According to LAK on r²SCAN geometries, In2O3 (cubic, Ia-3) with 6.25% P occupancy of the In sublattice (1.9×10²¹ cm⁻³) (r2SCAN cell dimensions of the dopant-free crystal, periodic neutral dopants on 6-coordinate sites with O ligands, local point group 2, spin-orbit effects excluded) (remark: not checked against measurements; the host is distorted throughout the cell; the valence band edge is ill-defined) has a shift caused by doping in the lowest of the levels split from the top of the valence band of -0.394 eV, a spectral weight (SW) of the lowest of the levels split from the top of the valence band of 21 %, a shift of the second-lowest VBM sublevel (doped − undoped) of -0.207 eV, a Bloch spectral weight of the second level of the split VBM in order of increasing energy of 19 %, a ΔE_VB of the third-lowest split valence band edge level on doping of -0.032 eV and a spectral weight of the third-lowest level of the split top of the valence band of 16 %. According to DFT (r2SCAN), bulk Ge (Fd-3m) containing Mg_Ge defects at a site fraction of 1.56% (6.8×10²⁰ cm⁻³) (regularly spaced neutral dopants, constrained to the pristine r2SCAN cell, no SO coupling, CBM assigned to the L point) (remark: not checked against measurements) has a shift caused by doping in the lowest of the levels split from the top of the valence band of -0.686 eV, a spectral weight (SW) of the lowest of the levels split from the top of the valence band of 13 %, a shift of the second-lowest VBM sublevel (doped − undoped) of 0.204 eV and a Bloch spectral weight of the second level of the split VBM in order of increasing energy of 84 %. According to HSE06 on r²SCAN geometries, silicon-doped cubic SrTiO3 (space group Pm-3m), 6.25% Ti-site substitution, 1.0×10²¹ cm⁻³ (periodic charge-neutral doping, pristine r2SCAN lattice constants, SOC not included) (remark: not checked against measurements) has a shift caused by doping in the lowest of the levels split from the top of the valence band of -0.045 eV, a spectral weight (SW) of the lowest of the levels split from the top of the valence band of 13 %, a shift of the second-lowest VBM sublevel (doped − undoped) of 0.074 eV and a Bloch spectral weight of the second level of the split VBM in order of increasing energy of 86 %. According to TASK on r²SCAN+rVV10 geometries, 2H-WS2 (space group P63/mmc) with Mn replacing 4.17% of the W atoms (7.7×10²⁰ cm⁻³) (bulk layered host, neutral dopants in periodic supercell geometry, lattice held at undoped r2SCAN+rVV10 values, site sym. mm2, w/o SOC) (remark: not checked against measurements; another form is close in energy, and other methods may prefer it; the valence band edge is ill-defined) has a doping-induced shift of the lowest level of the split valence band edge (majority spin) of -0.303 eV, a spectral weight (SW) of the lowest-energy majority-spin level arising from VBM splitting of 48 %, a ΔE on doping, 2nd-lowest split VBM level (majority spin) of 0.155 eV, a spectral weight of the second-lowest VBM-derived level (majority spin) of 27 %, a doping shift of level 3 (counted upward in energy) of the split VBM, majority spin of 0.557 eV and a spectral weight of the third-lowest level into which the valence band edge splits, majority spin of 21 %.